Computed values

1. the gas-phase reaction Zr(NMe2)4(AsH3) → Zr(NMe2)4 + AsH3: PBE0-D3(BJ) (remark: a ligand is only loosely held) initial-state Zr-As bond length for the ligand that is lost 3.985 Å, Wiberg-Mayer bond order to the leaving group (total) 0.02, Q_Bader(L), L = leaving ligand, reactant geometry 0.00 e, vertical electronic dissociation energy (unrelaxed fragments) 24 kJ/mol